Calculated properties

## cubic perovskite SrTiO3, vanadium replacing titanium, 25% V
DFT-PBEsol results
lattice constant a: 3.878 Å
mean distance from the doped site to its 6 nearest neighbours: 1.908 Å
change in volume per atom: -1.399 %

## ordered Ta0.5Nb0.5Al3 in C2/m
DFT-PBEsol results
lattice constant a: 9.353 Å
lattice constant b: 3.827 Å
lattice constant c: 7.654 Å

## beta-Ga2O3 in C2/m, germanium replacing gallium (4-fold site), 12.5% Ge
DFT-PBE results
lattice constant a: 12.65 Å
lattice constant b: 3.097 Å
lattice constant c: 5.927 Å
mean distance from the doped site to its 4 nearest neighbours: 1.835 Å
change in volume per atom: 2.554 %

## Mg3Zn2CdO6 in P31m
DFT-r2SCAN results
lattice constant a: 5.746 Å
lattice constant c: 5.236 Å
density: 4.570 g/cm³
mean distance to the nearest neighbour: 1.988 Å
shortest distance between two atoms: 1.960 Å

## SnSi3O8 in Cmmm
DFT (LDA) results
lattice constant a: 5.995 Å
lattice constant b: 6.171 Å
lattice constant c: 5.648 Å

## MoS2, atomically thin sheet
DFT-PBE results
lattice constant a: 3.185 Å
mean distance to the nearest neighbour: 2.413 Å
height between the outermost atoms: 3.126 Å
mean distance from S to its 3 nearest neighbours: 2.413 Å

## ordered CuHg0.5Zn0.5 in Pmmm
DFT-PBEsol results
lattice constant a: 2.981 Å
lattice constant b: 3.018 Å
lattice constant c: 6.224 Å
density: 11.65 g/cm³
mean distance to the nearest neighbour: 2.572 Å
shortest distance between two atoms: 2.508 Å

## CuAu-type NaBi
DFT-PBE results
lattice constant a: 3.438 Å
lattice constant c: 4.904 Å
experiment: a = 3.47, c = 4.81 Å (NaBi type)